DFT results

[r²SCAN+U] Mg3Fe4V6O24 (P-1), neutral vacant vanadium site (Va_{V}): change of the net moment by a vacancy = 1 μB
[HSE] orthorhombic YAlO3, neutral vacant O site (Va_{O}): change of the net moment by a vacancy = 0.00 μB
[r²SCAN] AgAsO3 (P-1), neutral O vacancy: change of the net moment by a vacancy = 0.00 μB
[GGA-PBEsol] Hf3ZrC4 (Pm-3m), neutral C vacancy: change of the net moment by a vacancy = 0.00 μB
[r²SCAN+rVV10] Rb2Hg3Se4 (Ibam), neutral Se vacancy: change of the net moment by a vacancy = 0.00 μB
[r²SCAN+rVV10] Cs2Pd3S4 (Fmmm), neutral vacant Pd site (Va_{Pd}): change of the net moment by a vacancy = 2 μB
[r²SCAN] wurtsalt ZnZrN2, neutral vacant N site (Va_{N}): change of the net moment by a vacancy = 0.00 μB
[r²SCAN] CaTi2SnO6 (Amm2), neutral vacant Ti site (Va_{Ti}): change of the net moment by a vacancy = 0.00 μB
[r²SCAN+U] rhodonite (CaMn4Si5O15), neutral vacant O site (Va_{O}): change of the net moment by a vacancy = 0.00 μB
[r²SCAN] YZr5N6 (C2/m), neutral N vacancy: change of the net moment by a vacancy = 0.00 μB
[r²SCAN] ordered Hf0.5Ti0.5N (P4/mmm), neutral vacant N site (Va_{N}): change of the net moment by a vacancy = 0.00 μB
[r²SCAN+rVV10] AgInSnSe4 (I-4), neutral vacant Se site (Va_{Se}): change of the net moment by a vacancy = 0.00 μB
[r²SCAN] Mg2ZnS3 (Cmc21), neutral vacant Zn site (Va_{Zn}): change of the net moment by a vacancy = 0.00 μB
[HSE] thortveitite (Sc2Si2O7) (C2/m), neutral O vacancy: change of the net moment by a vacancy = 0.00 μB
[r²SCAN] V2O3 (C2/c), neutral O vacancy: change of the net moment by a vacancy = 0.39 μB
[r²SCAN+rVV10] ZnBe3Te4 (R3m), neutral Te vacancy: change of the net moment by a vacancy = 0.00 μB
[r²SCAN] BaAu3Bi3 (P63/m), neutral Bi vacancy: change of the net moment by a vacancy = 0.00 μB
[r²SCAN] La5Mn5O16 (P1), neutral O vacancy: change of the net moment by a vacancy = 2 μB
[r²SCAN] LiMgIrGa (F-43m), neutral Mg vacancy: change of the net moment by a vacancy = 0.00 μB
[r²SCAN+rVV10] K2RuONBr5 (Pnma), neutral vacant Ru site (Va_{Ru}): change of the net moment by a vacancy = 0.00 μB
[r²SCAN] NaZnP (P4/nmm), neutral vacant Zn site (Va_{Zn}): change of the net moment by a vacancy = 0.00 μB
[r²SCAN] hexagonal perovskite Ba5Ta4O15, neutral vacant O site (Va_{O}): change of the net moment by a vacancy = 0.00 μB
[r²SCAN] Fe5Ir3 (Cmmm), neutral vacant Fe site (Va_{Fe}): change of the net moment by a vacancy = -2.25 μB
[r²SCAN] Ba9Y2Si6O24 (R-3), neutral O vacancy: change of the net moment by a vacancy = 0.00 μB
[r²SCAN] Zr6Rh7Al16 (Fm-3m), neutral vacant Al site (Va_{Al}): change of the net moment by a vacancy = -3.28 μB
[r²SCAN] MnRuAs2 (P21/m), neutral vacant Mn site (Va_{Mn}): change of the net moment by a vacancy = 4.15 μB
[r²SCAN] CuNi3O6 (Cmmm), neutral vacant O site (Va_{O}): change of the net moment by a vacancy = -2.1 μB
[r²SCAN+U] BiNiO(AsO4) (P-1), neutral Ni vacancy: change of the net moment by a vacancy = 2 μB
[r²SCAN] Zn3Se2S (Cc), neutral vacant Se site (Va_{Se}): change of the net moment by a vacancy = 0.00 μB
[r²SCAN+U] CaVSiO5 (P21/c), neutral vacant O site (Va_{O}): change of the net moment by a vacancy = 0.00 μB
[r²SCAN+rVV10] chalcopyrite CuGaSe2, neutral vacant Ga site (Va_{Ga}): change of the net moment by a vacancy = 0.00 μB
[r²SCAN] ScMo2O6 (P42/mnm), neutral O vacancy: change of the net moment by a vacancy = 2 μB